{"compound": "CaScCo4", "space_group": "F-43m", "method": "r2SCAN", "ħω_p [eV]": 3.87, "rms electron group velocity at E_F [×10⁵ m/s]": 2.59, "bulk resistivity × electron mean free path [×10⁻¹⁶ Ω m²]": 10.8, "degree of spin polarization of the current [%]": 27}
{"compound": "LaAgO2", "space_group": "R-3m", "method": "r2SCAN", "formation energy per atom [eV/atom]": -2.4}
{"compound": "Pd2SnSb", "space_group": "Pmma", "method": "r2SCAN", "Pd–Sb nearest-neighbor distance [angstrom]": 2.73, "Pd–Sn nearest-neighbor distance [angstrom]": 2.74}
{"compound": "Rb2RuCl2F4", "space_group": "C2/m", "method": "r2SCAN+rVV10", "m_e* [mₑ]": 11.00}
{"compound": "TiV8Mo3", "space_group": "P3m1", "method": "r2SCAN", "theoretical band gap [eV]": 0.0}
{"compound": "Na3Np3PuS8", "space_group": "R-3m", "method": "r2SCAN", "Np spin moment magnitude (with SOC) [Bohr magnetons]": 3.33, "Pu spin moment magnitude (with SOC) [Bohr magnetons]": 4.42, "net spin moment μ_S from a spin-orbit calculation [μB per formula unit]": 15.46}
{"compound": "Mn2Pd3Pt7", "space_group": "Fmmm", "method": "r2SCAN", "net spin moment [Bohr magnetons per atom]": 0.0}
{"compound": "CrTe3", "space_group": "P2_1/c", "method": "r2SCAN+rVV10", "effective hole mass for density of states calculations [mₑ]": 1.5, "effective DOS N_v (T = 300 K) [cm^-3]": 4.5e+19, "splitting between the top valence band and the next same-spin band [eV]": 0.00}